Calculated properties

Crystal & Space group & Method & Volume per atom [Å^3/atom] \\
\hline
CaPuTiO$_6$ & P$\bar{3}$1c & DFT-r2SCAN & 14 \\
TiNi$_5$Al$_4$ & P4/mmm & DFT-r2SCAN & 12 \\
Tl$_8$Se$_3$Br$_2$ & C2/m & r²SCAN+rVV10 & 33 \\
LaCo$_2$SnSb & P4/nmm & DFT-r2SCAN & 20 \\
TiPtZn & Cmcm & DFT-r2SCAN & 15 \\
Mn$_6$CoIr & Cmmm & DFT-r2SCAN & 14 \\
BaRuPoO$_6$ & P312 & DFT-r2SCAN & 16 \\
Ag$_2$CuMnF$_8$ & C2 & r²SCAN+U & 14 \\
Pd$_4$CuAu$_4$ & I4/mmm & DFT-r2SCAN & 16 \\
ScNi4Ga2 & Fmmm & DFT-r2SCAN & 13 \\
La$_4$BiSb$_2$Se & P2/m & r²SCAN+rVV10 & 34 \\
AuLi₇N₂ & Cmmm & DFT-r2SCAN & 13 \\